We ran DFT-LDA on monoclinic RuZr5N5 (C2/m) and found that its electronic density of states near the Fermi level (within about 0.4 eV) is 0.572 states/eV per atom.
We ran GGA-PBEsol on orthorhombic LuPdAl (Pnma) (+3% uniaxial strain along [001], other dimensions held) and found that its electronic density of states near the Fermi level (within about 0.4 eV) is 0.484 states/eV per atom, its energy relative to the unstrained structure is 7.517 meV per atom and its uniaxial tensile stress (negative in compression) is 4.241 GPa.
We ran r2SCAN-L on trigonal Co7Al2 (P-3m1) (no spin) and found that its electronic density of states near the Fermi level (within about 0.4 eV) is 2.168 states/eV per atom.
When PdPt6Sn4 (P3m1) is calculated with r²SCAN, the electronic density of states near the Fermi level (within about 0.4 eV) is 0.381 states/eV per atom.